Simulation summary

[DFT-r2SCAN] hexagonal La₂O₃, migration of the Hf interstitial, path: the lowest for long-range travel within one plane, charge +4 (remark: not checked against measurements): E_m(ΔV/V_0 = -1.5%, hydrostatic strain) = 1.594 eV, E_m(ΔV/V_0 = +1.5%, hydrostatic strain) = 1.459 eV, diffusion barrier for the most favourable orientation under uniaxial [100] loading, strain -1% = 1.484 eV, diffusion barrier for the most favourable orientation under uniaxial [100] loading, strain +1% = 1.457 eV
[DFT-r2SCAN] diamond-cubic Ge (Fd3̄m, cubic), migration of the F interstitial, path: the lowest for long-range travel, charge -1 (remark: this method missed its lab check): E_m(ΔV/V_0 = -1.5%, hydrostatic strain) = 0.680 eV, E_m(ΔV/V_0 = +1.5%, hydrostatic strain) = 0.645 eV, lowest migration barrier over all orientations under -2% biaxial strain in the (001) plane = 0.684 eV, lowest migration barrier over all orientations under +2% biaxial strain in the (001) plane = 0.623 eV, diffusion barrier for the most favourable orientation under uniaxial [110] loading, strain -1% = 0.637 eV, diffusion barrier for the most favourable orientation under uniaxial [110] loading, strain +1% = 0.622 eV
[DFT-r2SCAN] rhombohedral perovskite LaAlO₃, migration of the C interstitial, path: the lowest for long-range travel within one plane, charge +4 (remark: rough, as the host's stress is far from linear; a rival form or path lies close; depends on the cell's size; not checked against measurements): E_m(ΔV/V_0 = -1.5%, hydrostatic strain) = 2.102 eV, E_m(ΔV/V_0 = +1.5%, hydrostatic strain) = 1.963 eV, migration energy at +2% biaxial strain in the (001) plane = 2.327 eV, diffusion barrier for the most favourable orientation under uniaxial [100] loading, strain -1% = 2.048 eV
[DFT-r2SCAN] c-Si, migration of the Cr interstitial, path: the lowest for long-range travel, charge +1 (remark: this method missed its lab check): E_m(ΔV/V_0 = -1.5%, hydrostatic strain) = 0.842 eV, E_m(ΔV/V_0 = +1.5%, hydrostatic strain) = 0.729 eV, lowest migration barrier over all orientations under -2% biaxial strain in the (001) plane = 0.881 eV, lowest migration barrier over all orientations under +2% biaxial strain in the (001) plane = 0.691 eV, diffusion barrier for the most favourable orientation under uniaxial [110] loading, strain -1% = 0.791 eV, diffusion barrier for the most favourable orientation under uniaxial [110] loading, strain +1% = 0.748 eV
[DFT-r2SCAN] monoclinic ZrO2 (P21/c), Cr migration by the interstitial mechanism, path: the lowest for long-range travel along one line, charge +3 (remark: a rival form or path lies close; the supercell may bias an open shell's anisotropy; a doubtful electronic state; it may have changed its form; not checked against measurements): E_m(ΔV/V_0 = -1.5%, hydrostatic strain) = 2.365 eV, migration energy at -2% biaxial strain in the (001) plane = 2.501 eV
[DFT-r2SCAN] CuAu-I ordered InGaAs₂ (P4̄m2, tetragonal), migration of the Cl interstitial, an ordered alloy, path: the lowest for long-range travel within one plane, charge +1 (remark: a rival form or path lies close; not checked against measurements): E_m(ΔV/V_0 = -1.5%, hydrostatic strain) = 1.189 eV, E_m(ΔV/V_0 = +1.5%, hydrostatic strain) = 1.160 eV, migration energy at -2% biaxial strain in the (001) plane = 1.280 eV, migration energy at +2% biaxial strain in the (001) plane = 1.071 eV, lowest migration barrier over all orientations with uniaxial stress along tetragonal [100] giving -1% strain = 1.189 eV, lowest migration barrier over all orientations with uniaxial stress along tetragonal [100] giving +1% strain = 1.140 eV
[DFT-r2SCAN] zircon-type HfSiO₄, migration of the P interstitial, path: the lowest for long-range travel along one line, charge -1 (remark: not checked against measurements): E_m(ΔV/V_0 = -1.5%, hydrostatic strain) = 0.953 eV, E_m(ΔV/V_0 = +1.5%, hydrostatic strain) = 0.987 eV, migration energy at +2% biaxial strain in the (001) plane = 0.805 eV, diffusion barrier for the most favourable orientation under uniaxial [100] loading, strain -1% = 1.064 eV, diffusion barrier for the most favourable orientation under uniaxial [100] loading, strain +1% = 0.975 eV
[DFT-r2SCAN] alpha-Al2O3 (R-3c), N migration by the interstitial mechanism, path: the lowest for long-range travel, charge +3 (remark: depends on the cell's size; a rival form or path lies close; not checked against measurements): E_m(ΔV/V_0 = -1.5%, hydrostatic strain) = 3.064 eV, E_m(ΔV/V_0 = +1.5%, hydrostatic strain) = 2.823 eV, migration energy at +2% biaxial strain in the (001) plane = 2.205 eV, diffusion barrier for the most favourable orientation under uniaxial [100] loading, strain -1% = 2.972 eV, diffusion barrier for the most favourable orientation under uniaxial [100] loading, strain +1% = 2.755 eV
[DFT-r2SCAN] MgO (Fm3̄m, cubic), diffusion of the Cl_O-V_O complex, path: the lowest for long-range travel, charge +3 (remark: a rival form or path lies close; an unconfirmed saddle; not checked against measurements): E_m(ΔV/V_0 = -1.5%, hydrostatic strain) = 2.267 eV, E_m(ΔV/V_0 = +1.5%, hydrostatic strain) = 2.114 eV, lowest migration barrier over all orientations under -2% biaxial strain in the (001) plane = 2.256 eV, lowest migration barrier over all orientations under +2% biaxial strain in the (001) plane = 1.983 eV, diffusion barrier for the most favourable orientation under uniaxial [110] loading, strain -1% = 2.147 eV, diffusion barrier for the most favourable orientation under uniaxial [110] loading, strain +1% = 2.050 eV
[DFT-PBEsol] fcc Al, diffusion of the Nb_Al-V_Al complex, path: the lowest for long-range travel (remark: this method missed its lab check): E_m(ΔV/V_0 = -1.5%, hydrostatic strain) = 2.006 eV, E_m(ΔV/V_0 = +1.5%, hydrostatic strain) = 1.996 eV, lowest migration barrier over all orientations under -2% biaxial strain in the (111) plane = 1.966 eV, lowest migration barrier over all orientations under +2% biaxial strain in the (111) plane = 1.968 eV, diffusion barrier for the most favourable orientation under uniaxial [100] loading, strain -1% = 1.975 eV, diffusion barrier for the most favourable orientation under uniaxial [100] loading, strain +1% = 1.922 eV
[DFT-r2SCAN] monoclinic HfO₂, migration of the Pd interstitial, path: the lowest for long-range travel within one plane, charge 0 (remark: a rival form or path lies close; not checked against measurements): E_m(ΔV/V_0 = -1.5%, hydrostatic strain) = 2.706 eV, E_m(ΔV/V_0 = +1.5%, hydrostatic strain) = 2.316 eV, migration energy at -2% biaxial strain in the (001) plane = 2.710 eV, migration energy at -1% strain under uniaxial stress along [100] = 2.545 eV, migration energy at +1% strain under uniaxial stress along [100] = 2.474 eV
[DFT-r2SCAN] cubic InP (F4̄3m, cubic), diffusion of the Si_In-V_In complex, path: the lowest for long-range travel, charge -2 (remark: this method missed its lab check): E_m(ΔV/V_0 = -1.5%, hydrostatic strain) = 2.931 eV, E_m(ΔV/V_0 = +1.5%, hydrostatic strain) = 2.967 eV, lowest migration barrier over all orientations under -2% biaxial strain in the (001) plane = 2.705 eV, lowest migration barrier over all orientations under +2% biaxial strain in the (001) plane = 2.822 eV, diffusion barrier for the most favourable orientation under uniaxial [110] loading, strain -1% = 2.888 eV, diffusion barrier for the most favourable orientation under uniaxial [110] loading, strain +1% = 2.946 eV
[DFT-PBEsol] face-centered cubic Ir, diffusion of the In_Ir-V_Ir complex, path: the lowest for long-range travel (remark: this method missed its lab check): E_m(ΔV/V_0 = -1.5%, hydrostatic strain) = 3.071 eV, E_m(ΔV/V_0 = +1.5%, hydrostatic strain) = 2.832 eV, lowest migration barrier over all orientations under -2% biaxial strain in the (111) plane = 3.066 eV, lowest migration barrier over all orientations under +2% biaxial strain in the (111) plane = 2.646 eV, diffusion barrier for the most favourable orientation under uniaxial [100] loading, strain -1% = 2.888 eV, diffusion barrier for the most favourable orientation under uniaxial [100] loading, strain +1% = 2.784 eV
[DFT-r2SCAN] zinc-blende SiGe, migration of the S interstitial, an ordered alloy, path: the lowest for long-range travel, charge 0 (remark: a rival form or path lies close; not checked against measurements): E_m(ΔV/V_0 = -1.5%, hydrostatic strain) = 1.546 eV, E_m(ΔV/V_0 = +1.5%, hydrostatic strain) = 1.540 eV, lowest migration barrier over all orientations under -2% biaxial strain in the (001) plane = 1.152 eV, lowest migration barrier over all orientations under +2% biaxial strain in the (001) plane = 1.339 eV, diffusion barrier for the most favourable orientation under uniaxial [110] loading, strain -1% = 1.502 eV, diffusion barrier for the most favourable orientation under uniaxial [110] loading, strain +1% = 1.562 eV
[DFT-r2SCAN] 4H-SiC (P63mc), He migration by the interstitial mechanism, path: the lowest for long-range travel within one plane, charge 0 (remark: a rival form or path lies close; not checked against measurements): E_m(ΔV/V_0 = -1.5%, hydrostatic strain) = 2.205 eV, E_m(ΔV/V_0 = +1.5%, hydrostatic strain) = 2.111 eV, migration energy at -2% biaxial strain in the (001) plane = 2.169 eV, migration energy at +2% biaxial strain in the (001) plane = 2.138 eV, diffusion barrier for the most favourable orientation under uniaxial [100] loading, strain -1% = 2.132 eV, diffusion barrier for the most favourable orientation under uniaxial [100] loading, strain +1% = 2.099 eV
[DFT-r2SCAN] rutile SnO2 (P42/mnm), Li migration by the interstitial mechanism, path: the lowest for long-range travel along one line, charge +1 (remark: not checked against measurements): E_m(ΔV/V_0 = -1.5%, hydrostatic strain) = 0.114 eV, E_m(ΔV/V_0 = +1.5%, hydrostatic strain) = 0.138 eV, migration energy at -2% biaxial strain in the (001) plane = 0.129 eV, migration energy at +2% biaxial strain in the (001) plane = 0.118 eV, diffusion barrier for the most favourable orientation under uniaxial [100] loading, strain -1% = 0.108 eV, diffusion barrier for the most favourable orientation under uniaxial [100] loading, strain +1% = 0.107 eV
[DFT-PBEsol] bcc Nb, diffusion of the Ag_Nb-V_Nb complex, path: the lowest for long-range travel (remark: this method makes the host too soft in shear; a rival form or path lies close; this method missed its lab check): E_m(ΔV/V_0 = -1.5%, hydrostatic strain) = 0.681 eV, E_m(ΔV/V_0 = +1.5%, hydrostatic strain) = 0.647 eV, lowest migration barrier over all orientations under -2% biaxial strain in the (110) plane = 0.568 eV, lowest migration barrier over all orientations under +2% biaxial strain in the (110) plane = 0.605 eV, diffusion barrier for the most favourable orientation under uniaxial [100] loading, strain -1% = 0.668 eV, diffusion barrier for the most favourable orientation under uniaxial [100] loading, strain +1% = 0.671 eV
[DFT-r2SCAN] α-quartz GeO₂ (P3₁21, trigonal), migration of the N interstitial, path: the lowest for long-range travel, charge -1 (remark: a rival form or path lies close; not checked against measurements): E_m(ΔV/V_0 = -1.5%, hydrostatic strain) = 1.733 eV, E_m(ΔV/V_0 = +1.5%, hydrostatic strain) = 1.798 eV, migration energy at -2% biaxial strain in the (001) plane = 1.679 eV, migration energy at +2% biaxial strain in the (001) plane = 1.875 eV, diffusion barrier for the most favourable orientation under uniaxial [100] loading, strain -1% = 1.743 eV, diffusion barrier for the most favourable orientation under uniaxial [100] loading, strain +1% = 1.785 eV
[DFT-PBEsol] hcp Ru (P63/mmc), Ag migration by the vacancy mechanism, path: the lowest for long-range travel, on Ru's site, paired with a vacancy of Ru (remark: a rival form or path lies close; this method missed its lab check): E_m(ΔV/V_0 = -1.5%, hydrostatic strain) = 2.565 eV, E_m(ΔV/V_0 = +1.5%, hydrostatic strain) = 2.403 eV, migration energy at -2% biaxial strain in the (001) plane = 2.630 eV, migration energy at +2% biaxial strain in the (001) plane = 2.246 eV, diffusion barrier for the most favourable orientation under uniaxial [100] loading, strain -1% = 2.465 eV, diffusion barrier for the most favourable orientation under uniaxial [100] loading, strain +1% = 2.411 eV
[DFT-r2SCAN] β-Si3N4 (P63/m), La migration by the interstitial mechanism, path: the lowest for long-range travel along one line, charge +3 (remark: not checked against measurements): E_m(ΔV/V_0 = -1.5%, hydrostatic strain) = 0.259 eV, E_m(ΔV/V_0 = +1.5%, hydrostatic strain) = 0.272 eV, migration energy at -2% biaxial strain in the (001) plane = 0.305 eV, migration energy at +2% biaxial strain in the (001) plane = 0.229 eV, migration energy at -1% strain under uniaxial stress along [100] = 0.272 eV, migration energy at +1% strain under uniaxial stress along [100] = 0.261 eV
[RPBE] α-Co, diffusion of the Ag_Co-V_Co complex, path: the lowest for long-range travel within one plane (remark: a rival form or path lies close; this method missed its lab check): E_m(ΔV/V_0 = -1.5%, hydrostatic strain) = 0.990 eV, E_m(ΔV/V_0 = +1.5%, hydrostatic strain) = 0.919 eV, migration energy at -2% biaxial strain in the (001) plane = 0.988 eV, migration energy at +2% biaxial strain in the (001) plane = 0.907 eV, diffusion barrier for the most favourable orientation under uniaxial [100] loading, strain -1% = 0.915 eV, diffusion barrier for the most favourable orientation under uniaxial [100] loading, strain +1% = 0.923 eV
[DFT-r2SCAN] β-Ga₂O₃ (C2/m, monoclinic), migration of the Au interstitial, path: the lowest for long-range travel along one line, charge +1 (remark: not checked against measurements): E_m(ΔV/V_0 = -1.5%, hydrostatic strain) = 0.709 eV, E_m(ΔV/V_0 = +1.5%, hydrostatic strain) = 0.698 eV, migration energy at +2% biaxial strain in the (001) plane = 0.727 eV, migration energy at -1% strain under uniaxial stress along [100] = 0.725 eV, migration energy at +1% strain under uniaxial stress along [100] = 0.683 eV
[DFT-r2SCAN] C (Fd3̄m, cubic), migration of the Cl interstitial, path: the lowest for long-range travel, charge -1 (remark: a change of spin could lower the barrier; this method missed its lab check): E_m(ΔV/V_0 = -1.5%, hydrostatic strain) = 2.413 eV, E_m(ΔV/V_0 = +1.5%, hydrostatic strain) = 2.301 eV, lowest migration barrier over all orientations under +2% biaxial strain in the (001) plane = 2.063 eV, diffusion barrier for the most favourable orientation under uniaxial [110] loading, strain +1% = 2.356 eV
[DFT-r2SCAN] InGaZnO₄ (P2/m, monoclinic), migration of the Fe interstitial, with its cations ordered, path: the lowest for long-range travel along one line, charge +2 (remark: a rival form or path lies close; the supercell may bias an open shell's anisotropy; a doubtful electronic state; not checked against measurements): E_m(ΔV/V_0 = -1.5%, hydrostatic strain) = 0.588 eV, E_m(ΔV/V_0 = +1.5%, hydrostatic strain) = 0.699 eV, migration energy at -2% biaxial strain in the (001) plane = 0.532 eV, migration energy at -1% strain under uniaxial stress along [100] = 0.678 eV, migration energy at +1% strain under uniaxial stress along [100] = 0.611 eV
[DFT-r2SCAN] Si2N2O (Cmc21), Al migration by the interstitial mechanism, path: the lowest for long-range travel along one line, charge +1 (remark: not checked against measurements): E_m(ΔV/V_0 = -1.5%, hydrostatic strain) = 0.728 eV, E_m(ΔV/V_0 = +1.5%, hydrostatic strain) = 0.731 eV, migration energy at -2% biaxial strain in the (001) plane = 0.907 eV, migration energy at +2% biaxial strain in the (001) plane = 0.699 eV, migration energy at -1% strain under uniaxial stress along [100] = 0.716 eV, migration energy at +1% strain under uniaxial stress along [100] = 0.732 eV
[DFT-r2SCAN] ZB GaAs, migration of the Zn interstitial, path: the lowest for long-range travel, charge +2 (remark: this method missed its lab check): E_m(ΔV/V_0 = -1.5%, hydrostatic strain) = 0.441 eV, E_m(ΔV/V_0 = +1.5%, hydrostatic strain) = 0.454 eV, lowest migration barrier over all orientations under -2% biaxial strain in the (001) plane = 0.435 eV, lowest migration barrier over all orientations under +2% biaxial strain in the (001) plane = 0.446 eV, diffusion barrier for the most favourable orientation under uniaxial [110] loading, strain -1% = 0.437 eV, diffusion barrier for the most favourable orientation under uniaxial [110] loading, strain +1% = 0.442 eV
[DFT-PBEsol] bcc Mo, diffusion of the Ga_Mo-V_Mo complex, path: the lowest for long-range travel (remark: this method missed its lab check): E_m(ΔV/V_0 = -1.5%, hydrostatic strain) = 1.443 eV, E_m(ΔV/V_0 = +1.5%, hydrostatic strain) = 1.461 eV, lowest migration barrier over all orientations under -2% biaxial strain in the (110) plane = 1.342 eV, lowest migration barrier over all orientations under +2% biaxial strain in the (110) plane = 1.352 eV, diffusion barrier for the most favourable orientation under uniaxial [100] loading, strain -1% = 1.430 eV, diffusion barrier for the most favourable orientation under uniaxial [100] loading, strain +1% = 1.429 eV
[DFT-PBEsol] fcc Cu, migration of the B interstitial, path: the lowest for long-range travel (remark: this method missed its lab check): E_m(ΔV/V_0 = -1.5%, hydrostatic strain) = 0.980 eV, E_m(ΔV/V_0 = +1.5%, hydrostatic strain) = 0.931 eV, lowest migration barrier over all orientations under -2% biaxial strain in the (111) plane = 0.755 eV, lowest migration barrier over all orientations under +2% biaxial strain in the (111) plane = 0.740 eV, diffusion barrier for the most favourable orientation under uniaxial [100] loading, strain -1% = 0.916 eV, diffusion barrier for the most favourable orientation under uniaxial [100] loading, strain +1% = 0.930 eV
[DFT-r2SCAN] cubic In₂O₃, diffusion of the Be_In-V_In complex, path: the lowest for long-range travel, charge -4 (remark: the pair may not be bound; a rival form or path lies close; not checked against measurements): E_m(ΔV/V_0 = -1.5%, hydrostatic strain) = 2.002 eV, E_m(ΔV/V_0 = +1.5%, hydrostatic strain) = 1.974 eV, lowest migration barrier over all orientations under -2% biaxial strain in the (001) plane = 1.789 eV, lowest migration barrier over all orientations under +2% biaxial strain in the (001) plane = 1.839 eV, diffusion barrier for the most favourable orientation under uniaxial [110] loading, strain -1% = 2.004 eV, diffusion barrier for the most favourable orientation under uniaxial [110] loading, strain +1% = 1.961 eV
[DFT-r2SCAN] zinc-blende GaP (F-43m), B migration by the interstitial mechanism, path: the lowest for long-range travel, charge +1 (remark: a rival form or path lies close; not checked against measurements): E_m(ΔV/V_0 = -1.5%, hydrostatic strain) = 0.842 eV, E_m(ΔV/V_0 = +1.5%, hydrostatic strain) = 0.918 eV, lowest migration barrier over all orientations under -2% biaxial strain in the (001) plane = 1.054 eV, lowest migration barrier over all orientations under +2% biaxial strain in the (001) plane = 1.060 eV, diffusion barrier for the most favourable orientation under uniaxial [110] loading, strain -1% = 0.938 eV, diffusion barrier for the most favourable orientation under uniaxial [110] loading, strain +1% = 0.927 eV
[DFT-PBEsol] WC-type TaN, migration of the C interstitial, path: the lowest for long-range travel (remark: a rival form or path lies close; a doubtful electronic state; not checked against measurements): E_m(ΔV/V_0 = -1.5%, hydrostatic strain) = 2.664 eV, E_m(ΔV/V_0 = +1.5%, hydrostatic strain) = 2.744 eV, migration energy at -2% biaxial strain in the (001) plane = 3.038 eV, migration energy at +2% biaxial strain in the (001) plane = 2.419 eV, diffusion barrier for the most favourable orientation under uniaxial [100] loading, strain -1% = 2.721 eV, diffusion barrier for the most favourable orientation under uniaxial [100] loading, strain +1% = 2.585 eV
[DFT-PBEsol] Rh (Fm3̄m, cubic), diffusion of the Ge_Rh-V_Rh complex, path: the lowest for long-range travel (remark: this method missed its lab check): E_m(ΔV/V_0 = -1.5%, hydrostatic strain) = 1.697 eV, E_m(ΔV/V_0 = +1.5%, hydrostatic strain) = 1.568 eV, lowest migration barrier over all orientations under -2% biaxial strain in the (111) plane = 1.649 eV, lowest migration barrier over all orientations under +2% biaxial strain in the (111) plane = 1.444 eV, diffusion barrier for the most favourable orientation under uniaxial [100] loading, strain -1% = 1.607 eV, diffusion barrier for the most favourable orientation under uniaxial [100] loading, strain +1% = 1.531 eV